FeGaI6 in Cm by LDA -> max. atomic spin moment m_s 3.396 μB, orientationally averaged effective hole mass (harmonic average) 1.409 m0
MgCd₃Te₄ in P4̄m2 by r2SCAN -> second-order elastic constant C13 34.27 GPa, second-order elastic constant C33 50.46 GPa, second-order elastic constant C44 19.60 GPa, VRH Poisson's ratio 0.343, longitudinal sound speed in the polycrystalline material 3.359 km/s, polycrystalline transverse sound velocity 1.641 km/s
BaCaCu₈P₄ in C2/m, +1.5% (100) biaxial strain, out-of-plane dimension fixed by HSE06 -> computed electronic band gap 0.00 eV
BaSn2 in P6/mmm by SOGGA11 (remark: doubtful) -> ⟨v_F⟩ 5.303 10⁵ m/s
NbRu₅Si₄ in P4/mmm by HSE06 -> DOS within ~0.2 eV of E_F 0.288 states/eV per atom
MnCo2Ge in Fm-3m, -1% biaxial strain in the (111) plane by PBEsol+DMFT -> largest persistent d-electron local moment in the paramagnet 3.341 μB, largest unscreened (instantaneous) d-shell local moment 3.532 μB
wurtsalt ZnZrN₂ in P3m1 by r2SCAN -> orientationally averaged effective hole mass (harmonic average) 0.479 m0, VRH shear modulus G 89.01 GPa, Hill-averaged Young's modulus 231.5 GPa, second-order elastic constant C11 364.3 GPa, second-order elastic constant C12 137.1 GPa
ZnIn2GeN4 in I-42m by B1WC -> cell volume per atom 13.1 Å3/atom
C₁₀H₄N₂S₂ in P2₁/c, ε_biax = +3% in the (010) plane by rVV10 -> orientationally averaged effective hole mass (harmonic average) 2.464 m0
In₃N₂Sb in P31m, uniaxially strained by +2% along [0001] by r2SCAN -> lattice parameter a 6.712 Å, c 6.504 Å, mass density 6.468 g/cm3, average distance from each atom to its closest neighbor 2.295 Å, shortest N nearest-neighbour distance 2.150 Å, first-shell N bond distance (max.) 2.331 Å
InSH in Pm by LDA -> effective mass of electrons 0.29 m0
CoRh₃As₄P₄ in P1 by LAK (remark: doubtful: it includes the strain energy of another functional's geometry) -> formation energy per atom -0.44 eV per atom
RbLi₃Ga₄H₄ in Pm by PET-OMAD-S (machine-learned potential) -> cell volume per atom 18.5 Å3/atom
Rb₃FeH₆ in Fm3̄m by BLYP -> cell volume per atom 17.2 Å3/atom
HfTa₂NbC₃ in R3m by PBEsol -> cell volume per atom 12.5 Å3/atom
Ga₃AlSe₂S₂ in P3m1, uniaxially strained by +1.2% along [11̄00] by HSE06+D3 -> effective mass of electrons 0.51 m0